When Bi2Mg2Sr (C2/m) is calculated with HSE06, the calculated smallest direct gap is 0.56 eV, the calculated energy gap including spin-orbit interaction is 0.08 eV and the calculated minimum direct band gap with spin-orbit coupling is 0.19 eV.

When I3O9Tl2 (P-1) is calculated with HSE06, the calculated smallest direct gap is 3.07 eV, the calculated energy gap including spin-orbit interaction is 2.95 eV and the calculated minimum direct band gap with spin-orbit coupling is 3.06 eV.

We ran HSE06 on Ba3Fe2GdO9 (P3m1) and found that its calculated smallest direct gap is 0.93 eV.

We ran r2SCAN on B2FrO6Ta (Pmn21) and found that its calculated smallest direct gap is 4.19 eV, its calculated energy gap including spin-orbit interaction is 3.90 eV and its calculated minimum direct band gap with spin-orbit coupling is 4.12 eV.

When CaLaMo2O6 (Pm) is calculated with HSE06, the calculated smallest direct gap is 1.44 eV.

We ran HSE06 on HfSnF6 (C2/m) and found that its calculated smallest direct gap is 5.79 eV, its calculated energy gap including spin-orbit interaction is 5.67 eV and its calculated minimum direct band gap with spin-orbit coupling is 5.68 eV.

We ran r²SCAN+rVV10 on RbKSe3 (Cmc21) and found that its calculated smallest direct gap is 1.14 eV.

We ran HSE06 on Ag3Cl7Sn (Cm) and found that its calculated smallest direct gap is 2.45 eV, its calculated energy gap including spin-orbit interaction is 2.32 eV and its calculated minimum direct band gap with spin-orbit coupling is 2.43 eV.